Zn2HfO4 [C2/m], Sb substituting for Zn, 1 in 10
functional: DFT (PBEsol)
total spin magnetic moment of the cell: 1 μB
highest spin moment of any atom: 0.134 μB

Na2AgSbBr6 [R3], neutral Br vacancy (site 1 of 2), 40-atom cell
functional: HSE06 hybrid DFT
calculated largest gap near E_F: 1.581 eV
calculated HOMO-LUMO gap: 1.581 eV
total spin magnetic moment of the cell: 1 μB
highest spin moment of any atom: 0.444 μB

Mg5CdS6 [C2/m], (010) surface, 11.1 Å film
functional: HSE12
ionization potential: 5.77 eV

Hf2ZrNi4As4 [I-42m]
functional: HSE06 hybrid DFT
formation energy from the elements: -0.85 eV per atom

TlTaSe3 [Pnma], (001) surface, 22.1 Å film
functional: r2SCAN+D3(BJ)-ATM
electron affinity: 4.78 eV

PbZn3SSe3 [Pmm2]
functional: BLYP
calculated E_gap: 0.89 eV

Cu2HfS2Se(001) surface [C2/m], 19.9 Å film
functional: r2SCAN meta-GGA
electron affinity: 3.87 eV

HfRhSn [P-62c]
functional: SCAN
D(E) averaged from about 0.4 eV below to about 0.4 eV above E_F: 0.314 states/eV per atom

AgS2(001) surface [Pa-3], 6.1 Å film
functional: HISS+SOC
D(E) averaged from about 0.2 eV below to about 0.2 eV above E_F: 0.649 states/eV per atom

TiTa2WN4 [P3m1], tantalum-site antimony (Sb_Ta) (site 2 of 2), 25% Sb
functional: rMS-RPBEl
D(E) averaged from about 0.4 eV below to about 0.4 eV above E_F: 0.281 states/eV per atom

Ti3MoCu2 [P4/mmm], (110) surface, 8.9 Å film
functional: r2SCAN meta-GGA
surface energy: 2.08 J/m²

Cu7Zn2(10-10) surface [P-62m], 6.0 Å film
functional: HSE06 hybrid DFT
remark: doubtful: it includes the strain energy of another functional's geometry
surface energy: 1.23 J/m²

GaB4P4Sb [I-4]
functional: DFT (PBEsol)
calculated largest gap near E_F: 0.938 eV
calculated HOMO-LUMO gap: 0.938 eV

NbV4Pt5 [P4/mmm]
functional: MACE-MPA-0 (machine-learned potential)
softest optical mode frequency at q = 0 (negative if unstable): 48.06 1/cm

ordered Hf0.375Zr0.625N [R-3m], zirconium-site bismuth (Bi_Zr) (site 3 of 3), 1 in 10
functional: DFT (PBEsol)
D(E) averaged from about 0.4 eV below to about 0.4 eV above E_F: 0.315 states/eV per atom

Ba4Zn2In(10-11) surface [R-3m], 9.8 Å film
functional: HISS
vacuum work function: 2.15 eV

InGaSe2 [Pmma], sheet, 2 layers
functional: rVV10
ionization potential: 5.65 eV

CsCeS2 [R-3m], sulfur-site selenium (Se_S), 1 in 14
functional: PBE0
calculated HOMO-LUMO gap: 3.115 eV
total spin magnetic moment of the cell: 7 μB
highest spin moment of any atom: 0.983 μB

Al2NP [Cm]
functional: MACE-MPA-0+D3(BJ) (machine-learned potential)
bulk modulus: 134 GPa

Ag3In4Sn [P3m1], neutral interstitial nitrogen (N_i), 32-atom cell
functional: DFT (PBEsol)
remark: doubtful
D(E) averaged from about 0.4 eV below to about 0.4 eV above E_F: 0.368 states/eV per atom

CaRhGeSi2 [I4mm]
functional: r2SCAN meta-GGA
mean atomic volume: 17.8 Å³ per atom

VWGeSi3 [Amm2], neutral germanium vacancy (Vac_Ge), 36-atom cell
functional: SCAN
D(E) averaged from about 0.4 eV below to about 0.4 eV above E_F: 0.421 states/eV per atom

Y2NiSi2 [C2/m]
functional: r2SCAN meta-GGA
D(E) averaged from about 0.2 eV below to about 0.2 eV above E_F: 0.753 states/eV per atom

ordered K0.5Na0.25Li0.25AgI2 [P222]
functional: r2SCAN+rVV10
formation energy from the elements: -1.06 eV per atom